DFT results

Compound	Symmetry	Case	Method	Remark	Result
BN	-	Pd hopping between interstitial positions, zinc-blende, neutral	HSE06 hybrid DFT	this method missed its lab check	migration energy E_m for 3D transport 2.32 eV
Y2O3	-	O-vacancy-assisted migration of O-site Cl, bixbyite, +3 charge state	RPA+ on r²SCAN's orbitals	this method missed its lab check	migration energy E_m for 3D transport 1.87 eV
InP	-	K hopping between interstitial positions, zinc-blende, +1 charge state	RPA+ on r²SCAN's orbitals	-	migration energy E_m for 3D transport 1.31 eV
SiC	P63mc	Cl migration by the interstitial mechanism, 4H, charge -1	HSE06 hybrid DFT	-	migration barrier in the (0 0 1) plane 1.27 eV
C	-	Ag hopping between interstitial positions, diamond-cubic, neutral, unpaired electrons: 3	RPA+ on r²SCAN's orbitals	If the spin changes on the way, to 1 unpaired electrons, the barrier in r2SCAN could be as low as 4.51 eV; If the spin changes on the way, to 1 unpaired electrons, the barrier in HSE06 could be as low as 4.36 eV; The program warned of lost_moment	migration energy E_m for 3D transport 5.85 eV
Si3N4	-	Au hopping between interstitial positions, β-phase, -1 charge state	r2SCAN meta-GGA	this method missed its lab check	diffusion barrier along [0 0 1] 0.20 eV
ZrO2	-	S hopping between interstitial positions, monoclinic, +2 charge state	CCSD(T) embedded in RPA+	In earlier runs, with structures that HSE06 relaxed itself, its barrier was 2.32 eV, so r2SCAN's may not suit this or the later methods; this method missed its lab check	migration barrier in the (1 0 0) plane 2.39 eV
Si2N2O	-	Ag hopping between interstitial positions, orthorhombic, neutral, unpaired electrons: 1	CCSD(T) embedded in RPA+	The program warned of lost_moment; The program warned of embedding_orbital_count_uncertain and lost_moment; this method missed its lab check	diffusion barrier along [0 0 1] 0.51 eV
GaSb	-	Zn hopping between interstitial positions, zinc-blende, neutral	r2SCAN meta-GGA	At the lowest form or the saddle a carrier is only weakly bound, and spreads over much of the supercell	migration energy E_m for 3D transport 1.33 eV
Co	#194	Co-vacancy-assisted migration of Co-site Pd, hcp	r2SCAN meta-GGA	In r2SCAN this host's supercell distorts by itself, as its close-packed layers shift by about 0.02 Å into pairs, which gains about 0.3 eV	migration barrier for 3D percolation 0.88 eV; energy at the top of the highest solute-atom jump 0.70 eV; activation energy of diffusion 2.54 eV
stannite Cu2HgGeS4	I-42m	Cu migration by the vacancy mechanism, charge: 1, path: the easiest	HSE06 on a learned potential's paths	-	migration energy barrier 1.06 eV
ZnS	-	O migration by the interstitial mechanism, zinc-blende, charge 0	HSE06 hybrid DFT	this method missed its lab check	migration energy E_m for 3D transport 1.69 eV
CaF2	Fm-3m	Br migration by the interstitial mechanism, fluorite-type, charge +1	r2SCAN meta-GGA	-	migration barrier for 3D percolation 1.10 eV
ZnO	-	Br hopping between interstitial positions, wurtzite, +1 charge state	RPA+ on r²SCAN's orbitals	In r2SCAN a form with the displaced host atom further from the guest, or the host further rearranged, lies up to 0.2 eV below the lowest compact form; this method missed its lab check	migration barrier in the (0 0 1) plane 0.60 eV
HfO2	-	Va_O migration, polar orthorhombic, +2 charge state	RPA+ on r²SCAN's orbitals	not checked against measurements	energy barrier of the shortest elementary jump (2.52 Å) 0.59 eV
AlAs	-	N migration by the interstitial mechanism, zinc-blende, charge -1	r2SCAN meta-GGA	-	migration energy E_m for 3D transport 1.60 eV